Calculated properties

With a mean-field microkinetic model on optB88-vdW//rev-vdW-DF2 (worse than guessing on published processes), we obtain for thermal ALD of Ir on Ir(211) using CpIr(COD) and O2 (doses: 10 Pa for 2 s then 100 Pa for 10 s, with 5 s purges, cod: 1,5-cyclooctadiene) (remark: this model missed its lab check; every site acts as a step edge in the model; the precursor already loosens a ligand as it lands; the model has no sink for the precursor's carbon, so any that stays limits growth; crowding rests on a rough rule; etching; that may be false, as this functional puts deposition too far uphill; the outcome rests on a by-product's vapour pressure, which is very unsure; etching may be this functional's error) a net Ir growth per cycle (400 °C) of -0.30 atoms/nm².